theta-alumina (space group C2/m), complex of N incorporated on the O sublattice and N incorporated on the O sublattice (N_O–N_O), charge -1, spin 1/2, on the O site with 3 Al at a mean 1.79 Å and the O site with 3 Al at a mean 1.79 Å, about C2h symmetry, nucleus: Al with 3 O at 1.77 to 1.80 Å and 1 N at 1.78 Å, 1.78 Å from the atom with the most spin, mean of 4 alike; HSE06 hybrid DFT (remark: this charge is never the stable one); ²⁷Al quadrupolar coupling constant -8.56 MHz; asymmetry parameter η 0.64; spin density integrated over the atom's Voronoi cell 0.003 electrons; l = 0 projected spin population in the atom's PAW sphere -0.002 electrons; net p-electron spin within the atom's projector augmented-wave sphere -0.001 electrons; d contribution to the site's PAW-sphere spin magnetisation 0.003 electrons
amorphous In-Ga-Zn-O (In:Ga:Zn = 3:2:1), In atom (bonded to 5 O; 3.48 Å from the defect) at an O vacancy holding one H (charge -1; as H on metal; the missing O was bonded to 2 In, 1 Ga and 1 Zn; nearest metals Ga at 2.1 Å, In at 2.1 Å, Zn at 2.5 Å, In at 2.5 Å and In at 3.6 Å); LAK on r2SCAN geometries (remark: such values missed their lab check, which had only other elements; a learned potential made the glass; metals trap two of the electrons, and in HSE06 such forms are almost never as stable as charge +1; includes a lasting rearrangement of the glass); ¹¹⁵In NQCC (C_Q) -184 MHz
Ge dangling bond bonded to two O atoms and one Ge atom near the interface between GeO₂ and Ge(001) in model 2, 1.1 Å into the amorphous GeO2 from interface 1, total charge 0, reaction: Ge-H + HF → Ge-F + H2; r2SCAN+rVV10 (remark: one path at one site in one model; not checked against measurements); energy barrier from the initial state to the transition state 1.57 eV; reverse barrier 1.25 eV; energy change of the reaction (products minus reactants) 0.32 eV
P42/nmc tetragonal HfO₂ containing 3.12% scandium and 3.12% vanadium on the metal sites, zero external stress, random alloy modelled by one Hf₃₀ScVO₆₄ SQS; r2SCAN+rVV10; volume per cation 32.99 Å3
TiSi₂O₆ in non-crystalline form, one CO2 molecule, at rest in the deepest energy well of a single cell, centered 2.92 Å from the closest atom of the undisturbed matrix, with a closest O–O contact of 2.80 Å; r2SCAN+rVV10 (remark: a learned potential made the glass; for the intact gas, which may also react with the glass); net Bader charge on the molecule -0.02 e; largest bond distance within the molecule 1.172 Å; maximum atomic displacement of the glass 0.10 Å; glass deformation energy E_def 0.02 eV
clean β-Si₃N₄(101̄0) slab, surface Si atom (bonded to 3 N, and to O of the adsorbate; 0.4 Å above the adsorbate-free surface's top heavy atom; one of 2 alike) beside intact adsorbed O3, at a coverage of 0.76/nm²; r2SCAN ΔSCF on r2SCAN+rVV10 geometries (remark: its lab check passed, but had no case like this; a bond of the surface opens); Si 2p3/2 core-level binding energy (CLBE, from the surface's pre-adsorption vacuum level, aligned to one measured peak) 107.74 eV; ΔBE(Si 2p3/2) vs. the substrate peak 0.35 eV; initial-state contribution to the substrate-referenced silicon 2p3/2 binding-energy shift 0.09 eV; final-state (screening) contribution to the Si 2p3/2 binding energy shift from the substrate line 0.26 eV
reaction Ir(MeCp)(chd)* → Ir(MeCp)* + chd* on Ir(111) precovered with 1.2 (MeCp) per nm², 1.61 nm² cell, chd: 1,3-cyclohexadiene; harmonic transition-state theory on optB88-vdW//rev-vdW-DF2 (remark: the same calculation in rev-vdW-DF2 missed its lab check on clean surfaces' barriers; the path may rise further; only an estimate, as no saddle converged; may be too fast, as any rise to the separated fragments isn't counted); log10 of the forward rate constant in s⁻¹ at 200 °C 1.6; log10 of the forward rate constant in s⁻¹ at 300 °C 3.5; log10 of the forward rate constant in s⁻¹ at 400 °C 4.8
rutile GeO2 (space group P42/mnm), interstitial Mg, charge +2, no free-carrier scattering, 1e20 defects/cm³; PBEsol (partly with r2SCAN force constants) + T-matrix and Boltzmann transport (remark: the same calculation in r2SCAN missed its lab check on dopants that give free carriers; the defect's scattering is probably a little low); mode-averaged phonon-defect scattering rate at 1.5 THz with only the interatomic force constants (IFCs) perturbed 3.6 ns⁻¹; mode-averaged phonon-defect scattering rate at 2 THz with only the interatomic force constants (IFCs) perturbed 12 ns⁻¹; mode-averaged phonon-defect scattering rate at 3 THz with only the interatomic force constants (IFCs) perturbed 78 ns⁻¹; mode-averaged phonon-defect scattering rate at 4 THz with only the interatomic force constants (IFCs) perturbed 200 ns⁻¹; mode-averaged phonon-defect scattering rate at 6 THz with only the interatomic force constants (IFCs) perturbed 140 ns⁻¹; mode-averaged phonon-defect scattering rate at 8 THz with only the interatomic force constants (IFCs) perturbed 120 ns⁻¹
reaction Ni(CH2CHCH2)(Cp)* → Ni(cyclo[CCHCHCHCH])(CH2CHCH2)* + H* on Ni/Si-terminated NiSi(111) precovered with 2.6 H per nm², surface cell area 1.16 nm²; rev-vdW-DF2 (remark: this method missed its lab check on clean surfaces' barriers; the layer rearranges into a higher form than its reference, and a lower one may exist; any barrier to entering the layer is left out); apparent activation energy relative to the gas-phase reactant -0.27 eV
monolayer of SnS-type Pb₂SSe whose upper sublayer holds Pb and S and whose lower sublayer holds Pb and Se, fixed-cell uniform switching path, s the path length in the coordinates of every atom; r2SCAN+rVV10 (remark: not checked against measurements); ferroelectric displacement of the metal ions along armchair at s = 0.05 Å 0.10 Å; ferroelectric displacement of the metal ions along armchair at s = 0.1 Å 0.08 Å; ferroelectric displacement of the metal ions along armchair at s = 0.15 Å 0.05 Å; ferroelectric displacement of the metal ions along armchair at s = 0.2 Å 0.01 Å; ferroelectric displacement of the metal ions along armchair at s = 0.26 Å -0.04 Å; ferroelectric displacement of the metal ions along armchair at s = 0.29 Å -0.06 Å
bare monoclinic ZrO2(-111), C atom (bonded to 3 H and N; C-N 1.47 Å; one of 9 alike) of intact adsorbed Ta(NMe2)5, coverage 0.75 per nm²; HSE06 ΔSCF on r2SCAN+rVV10 geometries (remark: not checked against measurements; partly dissociated, with a bond stretched by over 18%); core-level C 1s binding-energy shift relative to C bonded to 3 H and N in gaseous Ta(NMe2)5 -0.33 eV
Si-O bond breaking by H2O in the water-solvated Si(OH)₂F-OSiH₃ cluster model of SiO₂, pure water, 2 explicit water molecules added, via the associative pathway; r2SCAN-D4/SMD//B3LYP-D4 (remark: this method missed its lab check); overall free-energy barrier ΔG‡ (25 °C, largest climb from the reactants or any earlier minimum) 49.0 kJ/mol; log10(k_Eyring/s⁻¹) per bond at 25 °C in pure water 4.2